According to r2SCAN, tetragonal scheelite bismuth vanadate (+2% biaxial strain in the (001) plane) has a strain component in the direction normal to (001) of -2.107 %.
At the r2SCAN level, AuKC2 in P42/mmc (+1.2% biaxial strain in the (001) plane) shows a strain component in the direction normal to (001) of -0.837 %.
At the r2SCAN level, Al3PSb2 in I-4m2 (-1.5% biaxial strain in the (001) plane) shows a strain component in the direction normal to (001) of 1.429 %.
According to HSE06+D3, ZrSe2Br2 in C2/m (-2.4% biaxial strain in the (001) plane) (remark: doubtful: the result may have an error that comes from the set-up or the analysis) has a strain component in the direction normal to (001) of 1.524 %.
At the r2SCAN level, SnGeO4 in I-4m2 (-1% biaxial strain in the (001) plane) shows a strain component in the direction normal to (001) of 1.115 %.
According to r2SCAN, ScAlN2 in P-4m2 (+2% biaxial strain in the (001) plane) has a strain component in the direction normal to (001) of -2.644 %.
According to r2SCAN, PbBa4O5 in I4 (+3% biaxial strain in the (001) plane) has a strain component in the direction normal to (001) of -2.031 %.
According to r2SCAN, PbAgSeF in P4/nmm (-1.5% biaxial strain in the (001) plane) has a strain component in the direction normal to (001) of 1.985 %.
At the HSE06 level, RuCaO4 in I41/a (+1% biaxial strain in the (001) plane) shows a strain component in the direction normal to (001) of -0.815 %.
According to r2SCAN+D3(BJ), Ta2Se in P4/nmm (+1% biaxial strain in the (001) plane) has a strain component in the direction normal to (001) of -0.733 %.
At the r2SCAN level, CdBeSe2 in P-4m2 (+0.5% biaxial strain in the (001) plane) shows a strain component in the direction normal to (001) of -0.518 %.
At the r2SCAN level, Sn2GeSi in P-4m2 (-1.5% biaxial strain in the (001) plane) shows a strain component in the direction normal to (001) of 1.232 %.
According to PBEsol, LaNiO2 in P4/mmm (-1.6% biaxial strain in the (001) plane) has a strain component in the direction normal to (001) of 1.129 %.
According to HSE06, In2AgPSe2 in I-4m2 (+1% biaxial strain in the (001) plane) has a strain component in the direction normal to (001) of -1.252 %.
At the HSE06 level, AlGe2Sb in I-42d (-0.8% biaxial strain in the (001) plane) shows a strain component in the direction normal to (001) of 0.655 %.
At the HSE06 level, chalcopyrite cadmium germanium phosphide (+1% biaxial strain in the (001) plane) shows a strain component in the direction normal to (001) of -1.147 %.
At the r2SCAN level, In4N2PAs in I-4 (+3% biaxial strain in the (001) plane) shows a strain component in the direction normal to (001) of -4.060 %.
At the r2SCAN level, InZrSc2 in P4/mmm (-1% biaxial strain in the (001) plane) shows a strain component in the direction normal to (001) of 1.487 %.
According to r2SCAN, tetragonal silicon disulfide in I-42d (+0.8% biaxial strain in the (001) plane) has a strain component in the direction normal to (001) of -0.856 %.
According to r2SCAN, Al2GaBN4 in I-42m (-1% biaxial strain in the (001) plane) has a strain component in the direction normal to (001) of 0.945 %.
According to r2SCAN, YVO4 in I41/amd (-4.5% biaxial strain in the (001) plane) has a strain component in the direction normal to (001) of 3.144 %.
According to r2SCAN, CaRb2Cl2I2 in I4/mmm (-1% biaxial strain in the (001) plane) has a strain component in the direction normal to (001) of 0.416 %.
According to PBEsol, Co2FeSb in I4/mmm (-1% biaxial strain in the (001) plane) has a strain component in the direction normal to (001) of 1.310 %.
At the r2SCAN level, GaHfCo2 in P4/mmm (+1.5% biaxial strain in the (001) plane) shows a strain component in the direction normal to (001) of -2.110 %.
At the HSE06 level, InZn2AgSe4 in I-42m (-1.5% biaxial strain in the (001) plane) shows a strain component in the direction normal to (001) of 1.873 %.
At the r2SCAN level, Pd2Ta5 in I4/mmm (+1.6% biaxial strain in the (001) plane) shows a strain component in the direction normal to (001) of -1.876 %.
According to r2SCAN, tetragonal yttrium dicarbide (-2% biaxial strain in the (001) plane) has a strain component in the direction normal to (001) of 0.235 %.
According to r2SCAN, SnIn2S in I-42d (+0.75% biaxial strain in the (001) plane) has a strain component in the direction normal to (001) of -0.867 %.
At the r2SCAN level, zinc germanium nitride in I-42d (-1% biaxial strain in the (001) plane) shows a strain component in the direction normal to (001) of 1.098 %.
According to r2SCAN, GeSiC2 in P-4m2 (+1% biaxial strain in the (001) plane) has a strain component in the direction normal to (001) of -0.677 %.
At the HSE06 level, LaTaO4 in I41/a (+2.4% biaxial strain in the (001) plane) shows a strain component in the direction normal to (001) of -1.899 %.
At the PBEsol level, CuAuSrGe2 in I-4m2 (+2.25% biaxial strain in the (001) plane) shows a strain component in the direction normal to (001) of -1.844 %.